{"formula": "Mo(110)-(2×1) with 0.5 ML of O in threefold hollow sites", "case": "O atom (in C5O5W; bonded to C; O-C 1.13 Å) of reacted W(CO)6 (split into C5O5W (on Mo and O) and CO (on Mo)), surface coverage 0.89 nm⁻²", "xc": "RPBE ΔSCF on r2SCAN+rVV10 geometries", "remark": "its lab check passed, but had no case like this; other products may be lower", "E_B(O 1s) (E_F = 0, calibrated to one experimental line) [eV]": 532.93}
{"formula": "substitutional Mo on the S sublattice next to an adjacent V_S in the same S sublayer of unsupported monolayer 2H-MoS2", "xc": "r2SCAN+rVV10", "remark": "not checked against measurements", "pair binding energy (neutral pair from neutral constituents, > 0 is attractive) [eV]": 0.52}
{"formula": "4H-SiC", "case": "H at an interstitial site next to Si on the C site (H_i–Si_C), 4H polytype, charge +1, on the C site with 4 Si at 1.89 Å, atom: C with 4 Si at 1.85 to 1.90 Å, 3.1 Å from the defect", "xc": "PBEsol ΔSCF on r2SCAN geometries", "remark": "such values missed their lab check", "C 1s binding energy shift with respect to the corresponding site in the pristine bulk [eV]": 0.41, "C 1s core-level binding energy shift relative to the average over C sites in the perfect crystal [eV]": 0.43}
{"formula": "gas-phase dissociation MoO2(OEt)⁺ → MoO(OEt)⁺ + O", "xc": "ωB97M-V//ωB97X-D3(BJ)", "remark": "not checked against measurements", "ΔE_diss(0 K) [eV]": 5.11}
{"formula": "reaction RuCp2(g) + 25/3 O3(g) → Ru(s) + 10 CO2(g) + 5 H2O(g)", "xc": "CCSD(T) with measured sublimation enthalpies", "enthalpy of reaction at 298 K [eV]": -68.35}
{"formula": "solid Ga(C2H6Se)Cl3 (C2H6Se has SMILES C[Se]C)", "case": "molecular crystal, space group Pbcm, 4 formula units per primitive cell", "xc": "rev-vdW-DF2", "remark": "this method missed its lab check on differences between like compounds; melting and decomposition are ignored; this method overstates metal-organics' vapor pressures, on average over tenfold; this functional's sublimation energies depend on the pseudopotentials", "log10 of the vapor pressure in Pa at 25 °C": -1.3, "log10 of the vapor pressure in Pa at 50 °C": 0.1, "log10 of the vapor pressure in Pa at 100 °C": 2.2, "log10 of the vapor pressure in Pa at 150 °C": 3.7, "sublimation temperature T_sub at a vapour pressure of 1 mmHg [K]": 372}
{"formula": "InGaZnO4 (amorphous, quench rate = 3 K/ps)", "case": "O atom (bonded to 1 Ga and 3 Zn; 3.99 Å from the defect) at an O vacancy holding two H (charge +2; as one H on metal and a hydroxyl; the missing O was bonded to 2 In, 1 Ga and 1 Zn; nearest metals Ga at 1.9 Å, Zn at 2.1 Å, In at 2.3 Å, In at 2.5 Å and Zn at 3.3 Å)", "xc": "HSE06 on r2SCAN geometries", "remark": "such values missed their lab check; a learned potential made the glass", "¹⁷O quadrupole coupling C_Q (eQV_zz/h) [MHz]": 2.45}
{"formula": "splitting of chemisorbed or physisorbed Si(CH3)2 into SiCH3* + CH3* on aluminum-terminated θ-CuAl2(001)", "xc": "rev-vdW-DF2", "Si-C separation at the saddle point for the dissociating bond [Å]": 2.50, "ν_imag of the transition state (magnitude, slab frozen) [1/cm]": 218, "net Bader charge of the adsorbate at the transition state [e]": -1.53, "zero-point energy contribution to the forward activation barrier [eV]": -0.05}
{"formula": "atomic Cl adsorbed on diamond(100)-(2×1), with one H on each dimer atom", "case": "coverage of 0.99 nm⁻²", "xc": "r2SCAN+rVV10", "remark": "the gap nearly closes, so it's sensitive to the cell and method", "Q_Bader(adsorbate), net [e]": -0.46, "ΔE_vac on adsorption [eV]": 1.60, "absolute net spin population of the adsorbate from Hirshfeld analysis [Bohr magnetons]": 0.44}
{"formula": "monoclinic Ga2O3", "case": "missing O atom next to a N dopant on an O site (VO–NO), charge +1, on the Ga site with 4 O at 1.84 to 1.87 Å, the O site with 4 Ga at 1.87 to 2.08 Å and the O site with 4 Ga at 1.87 to 2.08 Å, atom: N with 4 Ga at 1.89 to 2.02 Å, part of the defect", "xc": "HSE06 ΔSCF on r2SCAN geometries", "remark": "such values missed their lab check", "N 1s BE shift referenced to the nitrogen-on-oxygen defect with charge -1 [eV]": 1.24}
{"formula": "a-Si3N4 with 4.3 NH2/nm² and 4.3 NH/nm²", "case": "reaction Mo(CO)6 → Mo(CO)5* + CO, 1.16 nm² slab cell, gas phase at 10 Pa", "xc": "transition-state theory on r2SCAN+rVV10", "remark": "this method missed its lab check on sticking probabilities; its edge-sharing tetrahedra may be unusually reactive; one patch of a glass that a learned potential made; the slab has a lower form", "log10 of the net turnover frequency in s⁻¹ at 150 °C, neglecting competing reactions": -7.6, "log10 of the net turnover frequency in s⁻¹ at 250 °C, neglecting competing reactions": -6.2, "log10 of the net turnover frequency in s⁻¹ at 350 °C, neglecting competing reactions": -5.2, "log10 of the net turnover frequency in s⁻¹ at 450 °C, neglecting competing reactions": -4.5}
{"formula": "non-crystalline Al2O3 with 7.2 surface OH groups per square nanometer", "case": "reaction O-H* + SiCl4 → O-SiCl3* + HCl, 1.11 nm² slab cell, gas phase at 10 Pa", "xc": "transition-state theory on optB88-vdW//r2SCAN+rVV10", "remark": "r2SCAN+rVV10 missed its lab check on sticking probabilities; a higher saddle may lie on the way; includes a surface proton's move; one patch of a glass that a learned potential made; other bonds change too; the slab has a lower form", "activation energy for reaction out of the adsorbed state from the Arrhenius equation at 250 °C [eV]": 0.14, "log k (base 10, k in s⁻¹) for the surface reaction from the adsorbed state at 250 °C": 11.2}
{"formula": "dehydrated amorphous SiO2 with strained, exposed Si sites and 1.4 free OH/nm²", "case": "C atom (in C2H4; bonded to 2 H and C, and to O of the surface) of reacted C2H4 (inserted into a surface Si-O bond), surface coverage 0.69 nm⁻²", "xc": "PBEsol ΔSCF on r2SCAN+rVV10 geometries", "remark": "not checked against measurements; one small patch, and a learned potential made the glass; the surface is metastable, as it has a lower form; other products may be lower", "C 1s binding energy minus that of C bonded to 2 H and C in gaseous C2H4 [eV]": 1.42}
{"formula": "amorphous indium gallium zinc oxide with an atomic ratio of In:Ga:Zn = 4:1:1", "case": "O atom (bonded to 3 In; 3.09 Å from the defect) at an O vacancy holding two H (charge 0; as two H on metals; the missing O was bonded to 3 In and 1 Zn; nearest metals In at 2.1 Å, In at 2.1 Å, In at 2.1 Å, In at 3.3 Å and In at 3.8 Å)", "xc": "r2SCAN", "remark": "not checked against measurements; a learned potential made the glass; includes a lasting rearrangement of the glass; with the core hole its sign may differ", "ΔE_B(O 1s, initial state) with respect to the pristine-film O average [eV]": -0.91, "change in the atom's initial-state O 1s binding energy on introducing the defect [eV]": -0.13}
{"formula": "clean (100) surface of TiN", "case": "reaction hexyne → C6H9* + H* (by C-H scission, with the H going to the surface's N; hexyne = 3-hexyne), 1.16 nm² surface unit cell", "xc": "rev-vdW-DF2//r2SCAN+rVV10", "remark": "r2SCAN+rVV10 missed its lab check on barriers", "surface reaction barrier starting from the adsorbed state [eV]": 1.04, "apparent activation energy relative to the separated reactants [eV]": 0.29}
{"formula": "gaseous GeHF2Cl⁺", "case": "doublet, cation of: chlorodifluorogermane", "xc": "ωB97X-D3(BJ)", "ZPE [eV]": 0.370, "harmonic frequency of the softest vibrational mode [1/cm]": 88, "max. harmonic vib. freq. [1/cm]": 2313}
{"formula": "reaction chain-C6* → 2 CCC* on Si-terminated tetragonal MoSi2(112)", "case": "chain-C6: a chain of bare carbon atoms", "xc": "optB88-vdW//rev-vdW-DF2", "remark": "not checked against measurements; the surface itself rearranges", "reaction energy with each species adsorbed separately [eV]": 0.40}
{"formula": "La in place of Hf at the head-to-tail 90° domain wall on (011) in polar orthorhombic (Pca21) Hf0.5Zr0.5O2", "case": "a twin that exchanges b and c, by the operation (a,c,b), cations ordered in planes that alternate along a, charge -1, defect at (0, 0, 0) of the non-polar parent's cell, one defect per 75 Å² of wall, wall moving with oxygen staying in its cation tetrahedron", "xc": "LDA on r2SCAN+rVV10 geometries", "remark": "not checked against measurements", "DW migration barrier, defect-free, same wall area [eV]": 0.088}
{"formula": "the gas-phase ligand exchange MoOCl3 + BH3 → MoH(O)Cl2 + BH2Cl", "xc": "ωB97M-V//ωB97X-D3(BJ)", "remark": "not checked against measurements", "transition-state enthalpy at 298 K (relative to the separated reactants, doublet path, step 2 of 2) [kJ/mol]": -64.6}
{"formula": "zero-bias junction of w-Al0.67Sc0.33N(0001) with V-terminated VN(111) on both sides", "case": "8 cation layers thick, ordered alloy with minority cations in zigzag chains, rock-salt VN strained to match the film, abrupt interfaces, single domain", "xc": "r2SCAN+rVV10", "remark": "the same calculation in HSE06 missed its lab check; an electrode reconstructed", "Schottky barrier for electrons Φ_Bn (P away from the contact) [eV]": 0.78, "electron injection barrier at the electrode to which the polarization points [eV]": 1.58, "p-type Schottky barrier with polarisation pointing away from the interface [eV]": 2.55, "hole Schottky barrier height with polarization pointing toward the interface [eV]": 1.75}
{"formula": "amorphous HfO2 with 6.7 OH per nm²", "case": "reaction O-H* + Ru(EtCp)2 → O-Ru(EtCp)* + EtCpH (Ru(EtCp)2 = bis(ethylcyclopentadienyl)ruthenium) at a full inhibitor layer of acetylacetone (enol) (bound by Hacac + OH* → C5H7O2* + H2O; 3.3 per nm²), 1.19 nm² cell", "xc": "HSE06-D3(BJ)//r2SCAN+rVV10", "remark": "not checked against measurements; a higher saddle may lie on the way; a surface atom is drawn up, over an unknown barrier; an unconfirmed saddle; one patch of a glass that a learned potential made", "apparent activation energy relative to the separated reactants [eV]": 3.86, "E_TS(inhibited) − E_TS(uninhibited), each at its best site [eV]": 3.13}
{"formula": "reaction MoCl2* + H* → MoCl* + HCl* on Si-terminated Mo3Si(110)", "xc": "optB88-vdW//rev-vdW-DF2", "remark": "this method puts whole depositions too far uphill", "reaction energy with each species adsorbed separately [eV]": 1.04}
{"formula": "c-Si", "case": "Cu at an interstitial site next to Zn at a substitutional site (Cu_i–Zn_Si), charge +1, spin 1, about C3v symmetry, nucleus: Si with 3 Si at 2.35 Å, 1 Zn at 2.55 Å and 1 Cu at 2.58 Å, with the most spin, mean of 3 alike", "xc": "PBEsol on HSE06 geometries", "remark": "the ground state is unsure; probably depends on the cell's size", "Voronoi atomic spin population ρ [electrons]": 0.131}
{"formula": "the aqueous cleavage of the Ge-Ge bond of GeH(OH)2-GeH3 (a cluster model of germanium) by F⁻", "case": "3 further explicit waters, etchant at 1 mol/L, associative path", "xc": "LC-ωPBE-D3(BJ)/SMD//B3LYP-D4", "remark": "this method missed its lab check; ωB97M-V's barriers for Ge and SiGe are far above those from measured etch rates", "Gibbs energy of activation at 25 °C taken as the largest increase from the reactants or any preceding minimum [kJ/mol]": 135.3, "per-bond log10 TST rate (rate in s⁻¹) for 1 M etchant at T = 25 °C": -10.9}
{"formula": "Zn(C2H5) adsorbed on Co(0001)", "xc": "rev-vdW-DF2", "adsorbate net charge from Bader charge analysis [e]": 0.18, "change in work function due to adsorption of one adsorbate per 0.85 nm² [eV]": -0.28, "highest adsorbate normal-mode frequency (harmonic approximation) [1/cm]": 3002}
{"formula": "Al-terminated θ-CuAl2(001) under a thin melt-quenched Al2O3 layer", "case": "49 atoms/nm² layer, averaged over 2 samples, 144 Å² surface cell", "xc": "r2SCAN + Boltzmann transport", "remark": "this method missed its lab check on pure metals; a learned potential made the layer", "1 - p (0 for a specular surface)": 0.736, "(ρ − ρ_bulk)·d per surface of a thick film [μΩ cm nm]": 14.64}
{"formula": "ZrN", "sg": "Fm-3m", "case": "chlorine atoms randomly occupying nitrogen lattice sites, 12.0 defects per 100 lattice sites, i.e. 24% of the N sublattice", "xc": "LDA on PBEsol geometries", "density of states at the Fermi level [states/(eV atom)]": 0.40}
{"formula": "interstitial H near the a-HfO2/a-In2O3 interface", "case": "0.5 Å from interface 2 in a-HfO2, bonded to 1 O for q = +1 and to 2 In for q = -1", "xc": "HISS", "remark": "one site in one model; shallow levels aren't counted; its depth differs with its charge", "stable defect charge from VBM to CBM of amorphous In2O3 [e]": 1}
{"formula": "CH2 adsorbed on bare Rh(111)", "case": "coverage 1.01 per nm², intact", "xc": "r2SCAN+rVV10", "remark": "at best metastable, as a reacted form is lower in r2SCAN+rVV10", "shortest bond from adsorbate C to surface Rh [Å]": 2.00, "shortest bond from adsorbate H to surface Rh [Å]": 1.78, "largest adsorption-induced change in C-H bond length [Å]": 0.128}
{"formula": "non-crystalline Ta2O5 with 4.7 surface OH groups per square nanometer", "case": "reaction [C6H5N]H* + Hf(NMe2)4 → [C6H5N]Hf(NMe2)3* + HNMe2 (Hf(NMe2)4 = tetrakis(dimethylamido)hafnium) at a full inhibitor layer of aniline (bound by aniline + OH* → C6H6N* + H2O; 3.9 per nm²), 1.27 nm² slab cell, gas phase at 10 Pa", "xc": "transition-state theory on HSE06-D3(BJ)//r2SCAN+rVV10", "remark": "not checked against measurements; from a constrained structure, not a true saddle; one patch of a glass that a learned potential made; the slab has a lower form; with estimated vibrations", "activation energy for reaction out of the adsorbed state from the Arrhenius equation at 250 °C [eV]": 1.62, "log k (base 10, k in s⁻¹) for the surface reaction from the adsorbed state at 250 °C": -7.2, "log10 of the reaction probability at 250 °C": -19.5}
{"formula": "O-doped wurtzite Ga0.75Sc0.25N with O on 12.5% of anion sites and charge-compensating vacancies on 4.17% of cation sites", "case": "zero external stress, random alloy modelled by one Ga34Sc12N42O6 SQS", "xc": "PBEsol", "remark": "not checked against measurements", "thickness-mode electromechanical coupling coefficient kt² [%]": 7.4}
{"formula": "Ir", "sg": "Fm-3m", "case": "isolated 1.78 nm thick (111) slab, slab of 8 atomic layers, ordered N adlayer (7.8 atoms/nm²) on the top surface, 300 K, transport along [1-21]", "xc": "PBEsol on rescaled r2SCAN geometries", "remark": "not checked against measurements", "Sharvin conductance per unit width with E_F shifted by -0.2 eV [G₀/nm]": 34.2, "Sharvin conductance per unit width with E_F shifted by -0.1 eV [G₀/nm]": 34.4, "Sharvin conductance per unit width with E_F shifted by +0.1 eV [G₀/nm]": 34.0, "Sharvin conductance per unit width with E_F shifted by +0.2 eV [G₀/nm]": 34.6}